Calculated properties

Q: What does r2SCAN give for Ga 2p core electrons in chalcopyrite CuGaS2 (reference: gallium, in space group 64)?
A: The BE relative to the VBM is 1117.57 eV, the XPS chemical shift is 1.17 eV, the core-level binding energy shift due to initial-state effects is 0.28 eV and the final-state contribution to the core-level shift is 0.88 eV.

Task: estimate the r²SCAN+rVV10 result for GaAsSeS3 (P1) (at 600 K).
Answer: phonon frequency below which 50% of the heat is carried for a grain size of 100 nm 46 cm⁻¹ and phonon frequency below which 90% of the heat is carried for a grain size of 100 nm 110 cm⁻¹

Q: What does r2SCAN give for Cu2InAlSeS3 (P1) (remark: signs depend on the cell's orientation)?
A: The r23^ion is -0.10 pm/V, the r42^ion is -0.20 pm/V, the r41^ion is -1.16 pm/V, the r52^ion is -1.16 pm/V, the r63^ion is -1.12 pm/V and the r22^ion is -0.10 pm/V.

Task: estimate the r2SCAN result for KSb4F13 (I-4).
Answer: static dielectric constant κ 15

Task: estimate the r²SCAN+rVV10 result for ZnSnSbAs (R3m) (at 300 K).
Answer: Λ_median of heat-carrying phonons 120 nm, median group velocity of heat-carrying phonons 1.9 km s⁻¹ and thermal-conductivity-weighted median phonon lifetime 69 ps

Task: estimate the r²SCAN+SOC result for CdIn2SnAs4 (I-42m) (remark: The undoped crystal's own electrons and holes change the coefficient by 10 μV/K or more up to 10¹⁹ per cm³ at 300 K, up to 10¹⁹ at 600 K and up to 10²⁰ at 900 K, and the second set's often at heavier doping and lower temperature too. Those values, of which some even have their sign reversed, hang on the gap, and on giving electrons and holes the same relaxation time. r2SCAN usually makes a gap too narrow. HSE06 gives these bands a gap of 0.30 eV).
Answer: intrinsic electron or hole concentration at 300 K 2.5e+17 cm⁻³, intrinsic electron or hole concentration at 600 K 1.3e+18 cm⁻³ and intrinsic electron or hole concentration at 900 K 3.8e+18 cm⁻³

Task: estimate the r2SCAN result for Li2CdSnS4 (Pmn21) (at 300 K).
Answer: phononic part of the thermal conductivity 5.6 W/(m K), isotope-pure lattice thermal conductivity (LTC) 5.7 W/(m K), lattice thermal conductivity at a grain size of 100 nm 2.9 W/(m K), thermal diffusivity of the lattice 3.5 mm²/s, isochoric volumetric heat capacity 1.61 MJ/(m³ K) and heat-capacity-weighted relative anharmonic linewidth (% of phonon frequency) 1.3

Q: What does r2SCAN give for FeB2 (Pnma)?
A: The Raman shift Δν̃ of the most intense peak is 710 cm⁻¹, the area percentage of the strongest Raman peak is 31, the scattering efficiency of the strongest Raman line is 19000 ×10⁻⁹ per cm per sr, the sum of the scattering efficiencies of all Raman lines is 62000 ×10⁻⁹ per cm per sr and the average electronic permittivity ε_el is 30.37.

Task: estimate the r2SCAN result for Ga3O3(AsO4) (R3m).
Answer: high-frequency dielectric constant ε_∞ 3.46, lattice contribution to the static dielectric constant 6.11, real part of the refractive index 1.86, optical anisotropy Δn 0.010, R (below E_g) 0.091 and electronic contribution to the polarizability 13.7 Å³ per formula unit

Task: estimate the r²SCAN+SOC result for free holes in Ba6Te2Se3S (C2/m).
Answer: Seebeck coefficient α for a doping density of 1e+18/cm³ at 300 K 462 μV/K, Seebeck coefficient α for a doping density of 1e+19/cm³ at 300 K 271 μV/K, Seebeck coefficient α for a doping density of 1e+20/cm³ at 300 K 123 μV/K and Seebeck coefficient α for a doping density of 1e+21/cm³ at 300 K 46 μV/K

Q: What does HSE06+SOC give for electrons in MgZrO3 (R-3)?
A: The Seebeck coefficient α for a doping density of 1e+18/cm³ at 300 K is -789 μV/K, the Seebeck coefficient α for a doping density of 1e+19/cm³ at 300 K is -591 μV/K, the Seebeck coefficient α for a doping density of 1e+20/cm³ at 300 K is -392 μV/K and the Seebeck coefficient α for a doping density of 1e+21/cm³ at 300 K is -194 μV/K.

Task: estimate the HSE06+SOC result for free holes in Li14P2O3N6 (P-3).
Answer: (PF/τ)_max (300 K) 35 ×10¹⁰ W/(m K² s), (PF/τ)_max (600 K) 47 ×10¹⁰ W/(m K² s) and (PF/τ)_max (900 K) 48 ×10¹⁰ W/(m K² s)